Simulation summary

According to DFT-HSE06, the point defect Ir_Al in AlN (using elemental reference phases for the atomic chemical potentials) (remark: a hybrid suits this metal reservoir poorly; not checked against measurements) has a ΔE_f(q = -2) with the Fermi energy at the VBM of 14.98 eV, a ΔE_f(q = -3) with the Fermi energy at the VBM of 20.03 eV and a ΔE_f(q = -4) with the Fermi energy at the VBM of 25.52 eV. According to r2SCAN with HSE06 band edges, the point defect Mg_Al in alpha-Al₂O₃ (space group R3̄c, #167) (best-case growth conditions for incorporation, μ_Mg = -5.14 eV and μ_Al = -6.62 eV with the elemental standard states as zero) (remark: not checked against measurements) has a ΔE_f(q = +1) with the Fermi energy at the VBM of 2.59 eV, a ΔE_f(q = -1) with the Fermi energy at the VBM of 3.68 eV and a defect formation energy at mid-gap of -0.38 eV.